Simulation summary

formula, space group, case, method, remark, surface energy [J/m²]
AlO3H3, "P212121, #19", (1 0 0) slab, r2SCAN+rVV10, -, 0.96
chalcopyrite ZnGeP2, -, (1 0 0) slab, r2SCAN+rVV10, -, 1.13
C14 Laves phase ScTc2, P63/mmc, (11-22) surface, DFT-r2SCAN, -, 2.45
GeS2-II, -, (1 1 0) slab, r2SCAN+rVV10, -, 0.60
half-Heusler CoNbSb, -, (2 1 0) slab, DFT-r2SCAN, -, 1.34
Bi3CuZr5, "P63/mcm, #193", (11-20) slab, DFT-r2SCAN, -, 1.23
Ti4As3, "I-43d, #220", (4 1 1) slab, DFT-r2SCAN, -, 1.40
chalcopyrite SnCdSb2, -, (2 1 1) slab, DFT-r2SCAN, -, 0.46
Ga4SrSe7, "Pmn21, #31", (1 0 1) slab, DFT-r2SCAN, -, 0.40
Li2AgSb, F-43m, (100) surface, DFT-r2SCAN, -, 0.69
GdZnIn, P63/mmc, (11-24) surface, DFT-r2SCAN, -, 1.08
Ni3Sb, "Pmmn, #59", "(0 2 1) slab, NSP calculation", DFT-PBEsol, -, 1.49
YCa8, "I4/mmm, #139", (0 0 1) slab, DFT-r2SCAN, -, 0.53
Sr2TeF2, I4/mmm, (101) surface, DFT-r2SCAN, perhaps lowered by a distortion, 0.60
ZnHf2B2, "P-6m2, #187", (0001) slab, DFT-r2SCAN, -, 1.75
BiIn2As, "I-42d, #122", (1 1 0) slab, DFT-r2SCAN, -, 0.41